formula; space group; theory; result
monoclinic PbCuF₅; C2/c; r2SCAN meta-GGA; electron effective mass 2.40 mₑ
cubic CuGaAl; F4̄3m; r2SCAN meta-GGA; "optical dielectric constant (real part, 633 nm) -0.11; imaginary part of the dielectric function at 633 nm 9.0"
tetragonal SrPt₂GaGe; P4/nmm; r2SCAN meta-GGA; cell volume per atom 19.8 Å³/atom
rhombohedral KLi₂AsBr₆; R3̄; r2SCAN+rVV10; "⟨q_Bader⟩(K) 0.86 e; ⟨q_Bader⟩(Li) 0.91 e; ⟨q_Bader⟩(As) 1.08 e; ⟨q_Bader⟩(Br) -0.63 e"